Formula; Space group; Case; Theory; Result
trigonal PbKCsF6; No. 156; -2% biaxial strain parallel to (0001); OFR2; volume per atom 17 Å³/atom
monoclinic Sn3PdY2; No. 8; -; PBEsol; "longitudinal wave speed cL in a polycrystal 3.990 km s⁻¹; speed of sound (shear waves, polycrystal) 1.981 km s⁻¹; Debye temperature from elastic wave velocities 231.3 K"